Simulation summary

When a neutral copper-site vacancy in Ba3RuCu2O9 (P-3m1, trigonal) (30 atoms per supercell) is calculated with r2SCAN+rVV10 (remark: doubtful), the average DOS within approximately ±0.4 eV of the Fermi level is 0.409 states/eV per atom and the max. atomic spin moment m_s is 1.094 μ_B.
We ran LDA on a neutral bismuth-site vacancy in Ca5Bi3 (P63/mcm, hexagonal) (32 atoms per supercell) and found that its average DOS within approximately ±0.4 eV of the Fermi level is 0.400 states/eV per atom.
We ran rVV10 on a sheet of Te2As2S (P-1) (1 layer) and found that its valence band maximum below the vacuum level is 5.41 eV.
When hafnium on the titanium site (site 2 of 4) in Ti4ZnGa11 (P4mm, tetragonal) (12.5% Hf doping) is calculated with r2SCAN, the cell parameter a is 3.846 angstrom, the unit cell dimension c is 16.75 angstrom, the avg. dopant–NN distance (12 neighbors) is 2.852 angstrom and the relative variation of the volume per atom is 1.190 %.
We ran HISS+SOC on the (11-20) surface of BaCaAs2 (P-6m2) (7.1 Å film) (remark: doubtful: the gap is so narrow that the bands may be crossed or inverted) and found that its theoretical VBM–CBM gap is 0.12 eV.
We ran LDA on CsHO(100) surface (Pnma, orthorhombic) (11.0 Å slab) (remark: doubtful: it includes the strain energy of another functional's geometry) and found that its surface energy is 0.28 J/m2.
We ran PBEsol on Ag9Zn2Ga (P4/mmm) and found that its average DOS within approximately ±0.4 eV of the Fermi level is 0.292 states/eV per atom.
We ran r2SCAN on selenium on the oxygen site in Ra2LuMoO6 (I4/mmm, tetragonal) (1 out of 18) and found that its average DOS within approximately ±0.4 eV of the Fermi level is 0.432 states/eV per atom.
We ran PBEsol on Ba2SrAu2Zn2As4 (C2/m, monoclinic) and found that its average distance d_avg from Ba to the 12 nearest atoms is 3.420 angstrom and its average distance d_avg from Sr to the 12 nearest atoms is 3.394 angstrom.
When ZrRuAl(10-10) surface (P-62m, hexagonal) (14.7 Å slab) is calculated with MS-B86bl (remark: doubtful: it includes the strain energy of another functional's geometry), the surface energy is 1.88 J/m2.
We ran EV93 on In2V2O7(110) surface (C2/m, monoclinic) (15.4 Å slab) and found that its max. atomic spin moment m_s is 0.987 μ_B.
We ran AM05 on hafnium on the lanthanum site (site 1 of 3) in La3BiO3 (C2/m, monoclinic) (1 out of 18) and found that its theoretical maximum gap around the Fermi energy is 0.331 eV and its theoretical highest occupied to lowest unoccupied eigenvalue gap is 0.331 eV.
When Ti3Ta4VC4 (P3m1, trigonal) is calculated with PBEsol, the average DOS within approximately ±0.4 eV of the Fermi level is 0.660 states/eV per atom.
When a freestanding sheet of Zr2VS4Te2 (Cm, monoclinic) (1-layer slab) is calculated with GAM, the average DOS within approximately ±0.2 eV of the Fermi level is 0.566 states/eV per atom, the electron spin polarization in an energy window around E_F is 80.27 % and the max. atomic spin moment m_s is 1.695 μ_B.
We ran r2SCAN on neutral antisite rhodium on the magnesium sublattice in Mg3Y3RhCuZn (P3, trigonal) (27 atoms per supercell) and found that its average outward movement of the atoms coordinating the defect site is -0.086 angstrom and its largest displacement magnitude among host-lattice atoms is 0.194 angstrom.
We ran HSE06 on the (100) surface of Ba4As2O (I4mm) (12.6 Å film) and found that its valence band maximum below the vacuum level is 2.38 eV.
We ran WC on a neutral nitrogen-site vacancy in ZrMo2N3 (P63/mcm, hexagonal) (36 atoms per supercell) and found that its average DOS within approximately ±0.4 eV of the Fermi level is 0.468 states/eV per atom.
When a neutral antimony-site vacancy (site 2 of 3) in Ga3AsSb2 (Pmm2, orthorhombic) (pure-element reservoirs, 24-atom supercell) is calculated with OFR2 (remark: doubtful: it includes the strain energy of another functional's geometry), the E_f is 2.90 eV.
We ran r2SCAN on Sc3RuCo2Sn3 (P-62m, hexagonal) and found that its total magnetic moment per atom is 0.10 μB/atom.
We ran HSE06 on cadmium on the aluminum site (4-fold site) in SrAg2Al2 (Cmme, orthorhombic) (1 out of 12) and found that its average DOS within approximately ±0.4 eV of the Fermi level is 0.410 states/eV per atom.
We ran HSE06 on the neutral copper interstitial in zinc tin trioxide (ZnSnO3) (R32, rhombohedral) (pure-element reservoirs, 40-atom supercell) (remark: doubtful: it includes the strain energy of another functional's geometry) and found that its E_f is 3.46 eV.
We ran PBEsol on niobium on the tantalum site in copper(II) tantalate (CuTa2O6) (Imm2, orthorhombic) (1 out of 8) (remark: doubtful) and found that its theoretical maximum gap around the Fermi energy is 1.561 eV. In the lab, undoped CuTa2O6 (phase not stated) shows a band gap of 2.4 eV.
We ran r2SCAN on NbV2Ga3F18 (P-1, triclinic) (remark: doubtful: it includes the strain energy of another functional's geometry) and found that its energy relative to the composition-weighted average of NbGaF6 and VGaF6 in their R-3 forms is 295.7 meV atom⁻¹.
We ran r2SCAN on phosphorus on the arsenic site (site 1 of 2) in K2Mo3As3 (P-6m2, hexagonal) (1 out of 12) and found that its ΔE_sub is -0.12 eV.
When WNi2 (Immm, orthorhombic) is calculated with WC (remark: doubtful: it includes the strain energy of another functional's geometry), the E_form is -0.10 eV per atom.
We ran HSE06 on neutral antisite titanium on the nickel sublattice in ordered Hf0.5Ti0.5Ni2 (F-43m, cubic) (24 atoms per supercell) and found that its average DOS within approximately ±0.4 eV of the Fermi level is 0.623 states/eV per atom.
When indium on the zinc site in RuZn6 (Fm-3m, cubic) (1 out of 24) is calculated with BEEF-vdW, the average DOS within approximately ±0.4 eV of the Fermi level is 0.366 states/eV per atom.
We ran PBEsol on aluminum on the germanium site (next to 3 Ir and 6 Mg) in MgIrGe (P-62m, hexagonal) (1 out of 9) and found that its average DOS within approximately ±0.4 eV of the Fermi level is 0.337 states/eV per atom.
We ran PET-OMat-S (machine-learned potential) on Y2ZnSn(001) surface (P21/m, monoclinic) (7.9 Å slab) and found that its surface energy is 1.03 J/m2.
When Ba2PbB6O12 (R-3, rhombohedral) is calculated with GW (G0W0@PBEsol), the theoretical maximum gap around the Fermi energy is 5.890 eV and the theoretical highest occupied to lowest unoccupied eigenvalue gap is 5.890 eV.
When Ir2Rh(001) surface (Immm, orthorhombic) (12.1 Å slab) is calculated with v2-sregTM, the average DOS within approximately ±0.2 eV of the Fermi level is 1.374 states/eV per atom.
When Ta4WRu(110) surface (P4/mmm, tetragonal) (4.5 Å slab) is calculated with HSE06, the average DOS within approximately ±0.2 eV of the Fermi level is 0.848 states/eV per atom.